{"formula": "gas-phase reaction Ni(C5Me5)2 → Ni(C5Me5) + C5Me5", "xc": "PBE0-D3(BJ)", "remark": "not checked against measurements; a ground state's spin is unsure", "bond dissociation enthalpy at 298 K [kJ/mol]": 352.0, "reaction entropy at 298 K and 1 bar [J/(mol K)]": 232}
{"formula": "amorphous Al2O3 with 7.2 F/nm²", "case": "reaction Al(C2H5)* + F* + C2H6(g) → Al(C2H5)2* + HF(g) at a top Al atom (originally bonded to 2 O and 2 F), 1.11 nm² cell", "xc": "ωB97M-V//r2SCAN+rVV10", "remark": "not checked against measurements; a state may be metastable; one patch of a glass that a learned potential made; the surface is metastable, as it has a lower form", "reaction energy of the ligand's uptake [eV]": 2.41}
{"formula": "w-BN with a 180° domain wall on (31-40)", "case": "an IDB* with a kink every 3½ cells, whose step moves those kinks, at +4% biaxial strain across the polar axis", "xc": "r2SCAN+rVV10", "mean bond length of B (inside a domain) [Å]": 1.603, "mean bond length of B (at the wall) [Å]": 1.598, "mean bond length of B (at the moving wall's transition state) [Å]": 1.595}
{"formula": "Ir", "sg": "Fm-3m", "case": "free-standing 3 nm thick (110) film, 22 atomic layers, 300 K, current along [001]", "xc": "r2SCAN", "remark": "not checked against measurements", "ballistic conductance per width [G₀/nm]": 48.6, "ballistic conductance per cross-sectional area [×10¹⁵ S/m²]": 1.26, "ratio to the bulk's ballistic conductance per area": 0.621, "ratio to the bulk's conductivity (at the same constant relaxation time)": 0.387}
{"formula": "amorphous Al2O3 on an amorphous InGaZnO4 substrate", "case": "Ga vacancy with added 2 H (charge -1; 2.0 Å into the amorphous InGaZnO4 from the interface; nearest its centre are H at 1.0 Å, H at 1.1 Å and O at 1.6 Å) in a stack", "xc": "PBEsol on HSE06 geometries", "remark": "atoms' shifts narrowly missed their lab check; one small model of the interface; includes a wider rearrangement of the stack; a lower structure may be missing", "initial-state O 1s binding-energy shift caused by the defect (one atom 1.6 Å from the defect's centre) [eV]": 0.42, "initial-state O 1s binding-energy shift caused by the defect (one atom 1.8 Å from the defect's centre) [eV]": 0.32, "initial-state O 1s binding-energy shift caused by the defect (one atom 2.0 Å from the defect's centre) [eV]": -0.83, "initial-state O 1s binding-energy shift caused by the defect (one atom 2.2 Å from the defect's centre) [eV]": -0.76, "initial-state Ga 2p binding-energy shift caused by the defect (one atom 2.5 Å from the defect's centre) [eV]": -0.39, "initial-state Zn 2p binding-energy shift caused by the defect (one atom 2.7 Å from the defect's centre) [eV]": 0.00}
{"formula": "amorphous 2:1:2 indium-gallium-zinc oxide", "case": "Zn atom (bonded to 4 O; 3.39 Å from the defect) at interstitial H (charge +1; as a hydroxyl; nearest metals In at 2.6 Å, In at 2.7 Å, Zn at 2.7 Å, Zn at 2.8 Å and Zn at 3.0 Å)", "xc": "HSE06 on r2SCAN geometries", "remark": "such values missed their lab check; a learned potential made the glass", "quadrupole coupling C_Q of ⁶⁷Zn [MHz]": 24.9}
{"formula": "Ga2O3 bulk phase", "sg": "C2/m", "case": "etch reaction 1/2 Ga2O3(s) + 3 HCl(g) + 2 CO(g) → GaCl3(CO)2(g) + 1.5 H2O(g)", "xc": "RPBE//r2SCAN+rVV10", "remark": "only r2SCAN+rVV10 has a lab check's verdict", "overall reaction energy per atom removed [eV]": -1.15}
{"formula": "solid Mo(C20H30Si)H2 (C20H30Si has SMILES Cc1c(C)c(C)[c-]([Si](C)(C)[c-]2c(C)c(C)c(C)c2C)c1C)", "case": "molecular crystal, space group P-1, 4 formula units per primitive cell, hypothetical packing copied from the W analogue", "xc": "PBE0-D4//rev-vdW-DF2", "remark": "the same calculation in rev-vdW-DF2 missed its lab check on differences between like compounds", "static sublimation energy (no vibrations) [kJ/mol]": 115.1, "sublimation enthalpy at 298 K (estimated as the static energy minus 2RT) [kJ/mol]": 110.1, "D4 dispersion part of the static sublimation energy [kJ/mol]": 128.8}
{"formula": "perovskite polymorph of SrTiO3", "case": "(110) film at +0.5% biaxial strain, space group P1, pseudocubic axes a ≤ b", "xc": "PBEsol on r2SCAN+rVV10 geometries", "remark": "not checked against measurements; its symmetry isn't settled", "mean Born effective charge of Sr along a [e]": 2.54, "mean Born effective charge of Sr along b [e]": 2.55, "mean Born effective charge of Sr along c [e]": 2.55, "mean Born effective charge of Ti along a [e]": 7.14, "mean Born effective charge of Ti along b [e]": 7.12, "mean Born effective charge of Ti along c [e]": 6.84}
{"formula": "amorphous HfO2 with 6.7 OH/nm²", "case": "H2O adsorbed on a full inhibitor layer of pyrrole (bound by pyrrole + OH* → C4H4N* + H2O; 3.3 per nm²), 1.19 nm² cell", "xc": "HSE06-D3(BJ)//r2SCAN+rVV10", "remark": "r2SCAN+rVV10 missed its lab check on layers' densities and losses; one patch of a glass that a learned potential made", "molecular adsorption energy (negative if bound) [eV]": -0.99}
{"formula": "elementary step CH3C(O)CHC(CH2)O* + * → CH3CCHC(CH2)O* + O* on Mo(321)", "xc": "RPBE//rev-vdW-DF2", "activation barrier from the adsorbed reactant [eV]": 1.15}
{"formula": "gas-phase reaction P(NEtMe)3 → P(NHMe)(NEtMe)2 + C2H4", "xc": "PBE0-D3(BJ)", "magnitude of the transition state's imaginary frequency [cm-1]": 603, "C-H distance in the transition state (breaking bond) [Å]": 1.802, "N-C distance in the transition state (breaking bond) [Å]": 1.559, "N-H distance in the transition state (forming bond) [Å]": 1.109}
{"formula": "Si", "sg": "Fd-3m, No. 227", "case": "tellurium replacing silicon at the intrinsic stacking fault on the (111) plane, charge 0", "xc": "HSE06 on r2SCAN geometries (VASP)", "remark": "not checked against measurements", "segregation energy (on the site nearest the fault plane, negative if bound) [eV]": -0.173}
{"formula": "TiN(001)/a-ZrO2/TiN(001) MIM structure with 5.2 added oxygen atoms per nm²", "case": "Zr atom (bonded to 7 O at 2.06 to 2.34 Å and 1 N at 2.64 Å; 2.5 Å into the amorphous ZrO2 from the electrode's outer plane) in a stack", "xc": "PBEsol ΔSCF on r2SCAN geometries", "remark": "atoms' shifts narrowly missed their lab check; one small model of the interface; the shift's zero is unsure by a few tenths of an eV", "core-level Zr 3d binding-energy shift (relative to the mean line 3 to 5.5 Å from the metal in the amorphous ZrO2) [eV]": -0.17, "initial-state part of the Zr 3d shift (relative to the mean line 3 to 5.5 Å from the metal in the amorphous ZrO2) [eV]": -0.16, "final-state (screening) part of the Zr 3d shift (relative to the mean line 3 to 5.5 Å from the metal in the amorphous ZrO2) [eV]": -0.01}
{"formula": "Al3Sc", "sg": "Pm-3m", "case": "free-standing 0.78 nm diameter [110] nanowire, 16 atoms per repeat, as Al12Sc4, 300 K, current along the wire", "xc": "r2SCAN", "remark": "not checked against measurements; magnetic here, unlike the bulk, perhaps spuriously; functionals differ widely on its moments; its moments gain little, and may vanish with more k-points", "ballistic conductance [G₀]": 3.80, "ballistic conductance per cross-sectional area [×10¹⁵ S/m²]": 0.624, "ratio to the bulk's ballistic conductance per area": 1.09, "ratio to the bulk's conductivity (at the same constant relaxation time)": 0.692, "share of the ballistic conductance in the majority spin channel [%]": 65}
{"formula": "neutral N atom interacting with a neutral Ti atom in vacuum", "case": "lowest electronic state found, relative to the separate atoms", "xc": "scalar-relativistic Hartree-Fock", "remark": "not checked against measurements", "interaction energy (0.8 Å apart) [eV]": 65.61, "interaction energy (0.9 Å apart) [eV]": 36.39, "interaction energy (1 Å apart) [eV]": 20.10, "interaction energy (1.1 Å apart) [eV]": 10.92, "interaction energy (1.2 Å apart) [eV]": 5.679, "interaction energy (1.3 Å apart) [eV]": 2.798}